With LAK on r²SCAN geometries, we obtain for an H atom (of a hydroxyl; nearest O at 1.000 and 1.70 Å; its O has Ga at 1.87 Å (which has 4 O), Ga at 1.90 Å (4 O)) at interstitial H (charge +1; as a hydroxyl; nearest metals Ga at 2.5 Å, Ga at 2.5 Å, Zn at 2.6 Å, In at 2.9 Å and In at 3.2 Å) in a-InGaZnO₄ at a low density of 4.75 g/cm³ (remark: such values missed their lab check, which had only other elements; a learned potential made the glass; the structure isn't a minimum in HSE06) a C_Q (e²qQ/h) of ²H of 0.192 MHz and an asymmetry η_Q of the quadrupole coupling tensor of 0.12.